Ti2Zn3Ga3 in Pmmm / r2SCAN / resistivity–mean free path product along the worst axis: 19.2 ×10⁻¹⁶ Ω m²
LiTl2PdF6 in I4/mmm / r2SCAN / magnetization M: 0.00 μ_B/atom
NiNb2O6 in C2/m / r2SCAN+U / spacing between the uppermost valence band and the next one of like spin: 0.25 eV
Ca2LaPt in Pnma / r2SCAN / mean atomic volume: 31.5 Å³ per atom
Mg3Ru3Ga2B in P-62m / r2SCAN / mean Bader atomic volume of magnesium: 5.1 Å3 / mean Bader atomic volume of ruthenium: 20.7 Å3 / mean Bader atomic volume of gallium: 19.1 Å3 / mean Bader atomic volume of boron: 9.2 Å3
CuMnHfSe4 in Imma / r2SCAN / ΔHf: -0.97 eV per atom
HfZr2In3 in Cmmm / r2SCAN / volume-normalised absorption cross-section of a small spherical particle in water over 400–700 nm: 14 μm²/μm³ / volume-normalised absorption cross-section of a small spherical particle in water over 700–1350 nm: 6.8 μm²/μm³
Cs2KScSb2 in Ibam / r2SCAN+rVV10 / Sb-site Vzz: 5.62 ×10²¹ V/m² / EFG asymmetry (Sb): 0.33 / absolute value of the nuclear quadrupole coupling constant of antimony: 73.8 MHz / frequency of the uppermost Sb NQR line: 21.7 MHz
Sc6Ge2TeS3 in C2/m / r2SCAN / single-crystal elastic constant C46: -10.2 GPa
Ag4AlF7 in C2/m / HSE06 / computed bandgap energy: 2.52 eV
Y2RuRhGe2 in Pmc21 / r2SCAN / real permittivity ε′ at 633 nm: 6.1 / Im(ε) at 633 nm: 16
SrNiAl4Si2 in P4/mmm / r2SCAN / reflectance at 450 nm: 54 % / reflectance at 550 nm: 53 % / reflectance at 633 nm: 50 % / reflectance at 650 nm: 50 %